trigonal SiC (space group P3m1), native carbon interstitial (C(i)), in the growth that favours it most; r2SCAN with HSE06 band edges; formation energy for E_F in the middle of the band gap 6.15 eV
AlVW2O8 (space group P2/c), (010) surface, ending in 4 O over AlV; r2SCAN+U; filled surface-state level above E_v 0.17 eV; unoccupied surface-state position below the conduction band edge 0.30 eV; scalar surface stress ½ Tr f (positive if tensile) 1.3 N/m
monoclinic Bi2WO10Te2 (space group C2/c), tellurium-on-bismuth antisite (Te(Bi)), in the growth that favours it most; r2SCAN+rVV10 with HSE06 band edges; formation energy for E_F in the middle of the band gap 0.33 eV
Cu2CdSnSe3S (space group Cm), F on Se's site, site 4b at 0.14 0.25 0.77, in the growth that favours it most; r2SCAN with HSE06 band edges; formation energy in the +1 charge state with the Fermi level at the valence band maximum 0.68 eV; formation energy in the 0 charge state with the Fermi level at the valence band maximum 1.41 eV; formation energy in the -1 charge state with the Fermi level at the valence band maximum 2.16 eV
cubic MnCaF6 (space group Fm-3m), (311) facet, outermost layer F, subsurface half a plane of Ca and 2 F, from the bulk band edges; r2SCAN+U; EA 5.9 eV
tetragonal ZnSb2O6 (space group P4_2/mnm), chlorine substitutional on oxygen (Cl(O)), site 4f at 0.31 0.31 0, in the growth that favours it most; r2SCAN with HSE06 band edges; formation energy for E_F in the middle of the band gap 1.49 eV
fluorite-type Al2Pt (space group Fm-3m), (100) facet, outermost layer half a plane of Pt, subsurface 2 Al; DFT (r2SCAN); γ_surf 1.9 J m-2
tetragonal CoSb2O4 (space group P4_2/m), (210) facet, outermost layer 2 O (out of SbO2), subsurface Sb (out of SbO2), Sb (out of SbO2), O, O (out of SbO2) and 2 Co and, on the other side, outermost layer SbO2, subsurface SbO2, SbO (out of SbO2), O, Co2Sb2, O, O, 2 O (out of SbO2), 2 O (out of SbO2), Sb (out of SbO2) and 2 Co; r2SCAN+U; mean surface energy γ 0.40 J m-2; filled surface-state level above E_v 0.71 eV; average of the principal surface stresses (mean of both faces, tension positive) 0.2 N/m